DFT results

Task: estimate the DFT (LDA) result for In4PAsN2 in P-42m (remark: doubtful: it includes the strain energy of another functional's geometry).
Answer: ΔE_f -0.02 eV/atom